2H-MoS$_2$, fluorine on the sulfur site (FS), growth conditions giving the lowest defect formation energy by r2SCAN+rVV10 with HSE06 band edges (remark: The perfect crystal gains by a distortion that a defect or a carrier set off in another calculation, so it is probably unstable at 0 K, and these numbers are for the undistorted form) => formation energy with Fermi level in mid gap 1.37 eV